{"formula": "rhombohedral MoS2", "case": "sodium at the molybdenum position (Na_Mo)", "xc": "HSE06", "minimum Na–S interatomic distance in charge state -3 [Å]": 2.56, "off-centre displacement of the Na atom at charge -3 [Å]": 0.02}